- ordered Sn0.75Si0.25C (P-43m, #215), (001) in-plane biaxial strain of +0.5%: MS2 calculated minimum vertical band gap 1.793 eV
- rock-salt tantalum(IV) carbide (Fm-3m, #225), -0.75% uniaxial deformation along [111]: DFT (LDA) DOS at the Fermi level 0.323 states/eV per atom, ⟨vF⟩ 9.497 10⁵ m/s
- Ga2CO (P3m1): DFT-r2SCAN ΔHf -0.58 eV/atom
- Li2TaAsO6 (R3, #146), (0001) in-plane biaxial strain of -1.2%: PET-OMat-S (machine-learned potential) E_strain 2.499 meV per atom, average in-plane normal stress (+ tensile, − compressive) -3.340 GPa